Cu3SnP7 (P21/m) / r2SCAN meta-GGA / shear modulus 53 GPa / Young's modulus 123 GPa
NaInSnP$_2$ (R3m, No. 160) / r2SCAN+rVV10 / shear modulus 27 GPa / Young's modulus 66 GPa